* AcScTeO₆ (space group P312): PBEsol computed widest gap in the density of states around EF 2.930 eV, computed occupied-unoccupied gap 2.930 eV
* Zr₂Ti₄MoN₇ (space group P1̄): PBEsol D(E) averaged from about 0.4 eV below to about 0.4 eV above EF 0.438 states/eV per atom
* YCoNi₃Sn₆ (space group Cm): PBEsol formation energy -0.35 eV atom⁻¹
* TiTa3V8 (space group P3m1), neutral V-on-Ta antisite (next to 3 Ta, 1 Ti and 12 V), 36-atom cell: PBEsol D(E) averaged from about 0.4 eV below to about 0.4 eV above EF 1.202 states/eV per atom
* TaPtSi (space group P2₁/m): PBEsol average volume per atom 15.2 Å³/atom
* CdAlSbS (112̄0) (space group R3m), d_slab = 10.6 Å: PBEsol surface energy per unit area 0.45 J/m^2
* ScZn2Ga2 (space group I4/mmm), (100) surface, 7.8 Å film: OFR2 computed band gap 0.00 eV
* Co₄Pt₅Zn (space group P4/mmm): r²SCAN-L D(E) averaged from about 0.4 eV below to about 0.4 eV above EF 0.898 states/eV per atom, degree of spin polarisation around EF -60.50 %, largest single-site spin moment (m_max) 1.996 μB